Simulation summary

DFT-r2SCAN predicts that neutral antisite Ga on the P sublattice (site 2 of 5) in Ga<sub>5</sub>AlP<sub>5</sub>Sb in Pmm2 (24-atom cell) has a theoretical E<sub>LUMO</sub> − E<sub>HOMO</sub> of 0.000 eV.